## monoclinic Ru2Si (space group C2/m, No. 12), (001) surface, 21.7 Å thick film
GGA-PBEsol results
γ_surf: 2.8 J m⁻²